| Crystal | Space group | Case | Theory | Remark | Result |
|---|---|---|---|---|---|
| NiPt3 | Pmmm | on the lattice of NiCu3 | DFT-PBEsol | doubtful | Fermi velocity averaged over the Fermi surface 3.644 10⁵ m/s |
| Cu₂SbTe | P6̄m2, No. 187 | - | mBEEF | doubtful | Fermi velocity averaged over the Fermi surface 8.554 10⁵ m/s |
| Sc₂TeS | R3m, No. 160 | - | DFT-PBEsol | - | Fermi velocity averaged over the Fermi surface 2.984 10⁵ m/s; Hill shear modulus 57.74 GPa; Young's modulus E in the Hill approximation 142.6 GPa; elastic modulus C11 151.5 GPa; elastic modulus C12 45.67 GPa; elastic modulus C13 61.72 GPa |
| PdSnBi2 | Cmmm | - | DFT (LDA) | doubtful | Fermi velocity averaged over the Fermi surface 8.555 10⁵ m/s |
| CaZrCu₂ | P4/mmm, No. 123 | constrained to the CaZrIr₂ lattice | LDA (VWN) | doubtful | Fermi velocity averaged over the Fermi surface 3.272 10⁵ m/s |
| LaSc₂Zn | P4/mmm, No. 123 | - | DFT (LDA) | doubtful | Fermi velocity averaged over the Fermi surface 2.473 10⁵ m/s |
| Lu₃Zr | Pm3̄m, No. 221 | - | DFT-HSE06 | doubtful | Fermi velocity averaged over the Fermi surface 2.142 10⁵ m/s |
| PtTe₃ | P4/mmm, No. 123 | - | DFT (LDA) | doubtful | Fermi velocity averaged over the Fermi surface 9.104 10⁵ m/s |
| WNbMoAl | P4mm | - | optB88-vdW | doubtful | Fermi velocity averaged over the Fermi surface 2.891 10⁵ m/s |
| AgSc2In | P4/mmm | - | DFT-r2SCAN | doubtful | Fermi velocity averaged over the Fermi surface 3.082 10⁵ m/s |
| Y₂PdAg | P4/mmm, No. 123 | - | DFT-r2SCAN | doubtful | Fermi velocity averaged over the Fermi surface 5.200 10⁵ m/s |
| Mg₂ScAu | P4mm, No. 99 | - | DFT (LDA) | doubtful | Fermi velocity averaged over the Fermi surface 5.185 10⁵ m/s |
| WPd₂In | P4/mmm, No. 123 | - | DFT-HSE06 | doubtful | Fermi velocity averaged over the Fermi surface 5.736 10⁵ m/s |
| ScZrInGa | P4mm, No. 99 | - | AM05+SOC | doubtful | Fermi velocity averaged over the Fermi surface 2.443 10⁵ m/s |
| CsCl-type MnPd | - | +2.4% (001) biaxial strain | DFT-r2SCAN | not the ground state; doubtful | Fermi velocity averaged over the Fermi surface 6.868 10⁵ m/s; ΔE vs. the undeformed cell -7.170 meV/atom |
| TiZr | Pmma, No. 51 | - | MS1 | doubtful | Fermi velocity averaged over the Fermi surface 2.859 10⁵ m/s |
| NbGa | Cmcm, No. 63 | (010)-plane biaxial strain: -1.5%, cell clamped out of plane | DFT-HSE06 | - | Fermi velocity averaged over the Fermi surface 4.953 10⁵ m/s; ΔE vs. the undeformed cell 9.790 meV/atom; mean in-plane stress σ∥ (positive = tensile) -6.617 GPa |
| tin triphosphide | Pmm2, No. 25 | constrained to the SnAs₃ lattice | WC | doubtful | Fermi velocity averaged over the Fermi surface 5.500 10⁵ m/s |
| Ca₃Mg | Pm3̄m, No. 221 | - | r2SCAN+SOC | doubtful | Fermi velocity averaged over the Fermi surface 3.720 10⁵ m/s |
| MoRu | P2₁/m, No. 11 | - | SCAN | doubtful | Fermi velocity averaged over the Fermi surface 4.529 10⁵ m/s |
| Sc₂AuIn | P4/mmm, No. 123 | - | DFT-PBEsol | doubtful | Fermi velocity averaged over the Fermi surface 3.178 10⁵ m/s |
| CrB-type ZrAl | - | - | DFT-PBEsol | doubtful | Fermi velocity averaged over the Fermi surface 3.818 10⁵ m/s |
| CuLi | Pm3̄m, No. 221 | - | DFT (LDA) | doubtful | Fermi velocity averaged over the Fermi surface 9.167 10⁵ m/s |
| Al2RuPd | Fm-3m | on the lattice of Hf2RuPd | WC | doubtful | Fermi velocity averaged over the Fermi surface 4.218 10⁵ m/s |
| Y₂InS | R3̄m, No. 166 | - | r2SCAN+rVV10 | doubtful | Fermi velocity averaged over the Fermi surface 4.715 10⁵ m/s |
| Sr₂AgMg | P4/mmm, No. 123 | constrained to the Sr₂AgZn lattice | DFT-r2SCAN | doubtful | Fermi velocity averaged over the Fermi surface 4.357 10⁵ m/s |
| Y₂TeSe | R3m, No. 160 | under uniaxial strain of +0.75% in the [112̄0] direction | DFT-r2SCAN | doubtful | Fermi velocity averaged over the Fermi surface 2.863 10⁵ m/s |
| RuPb | Pm3̄m, No. 221 | - | r2SCAN-L | - | Fermi velocity averaged over the Fermi surface 5.231 10⁵ m/s |
| ScRhCu₂ | P4/mmm, No. 123 | - | DFT-PBEsol | doubtful | Fermi velocity averaged over the Fermi surface 4.714 10⁵ m/s |
| RuIrGa₂ | P4/mmm, No. 123 | - | vdW-DF2 | doubtful | Fermi velocity averaged over the Fermi surface 6.262 10⁵ m/s |
| MoGeO₂ | R3̄m, No. 166 | under uniaxial strain of -2% in the [112̄0] direction | DFT-HSE06 | - | Fermi velocity averaged over the Fermi surface 7.194 10⁵ m/s; ΔE vs. the undeformed cell 4.603 meV/atom; axial stress under uniaxial loading (tensile positive) -4.870 GPa |
| LaScZn2 | Fm-3m | - | DFT (LDA) | - | Fermi velocity averaged over the Fermi surface 2.780 10⁵ m/s |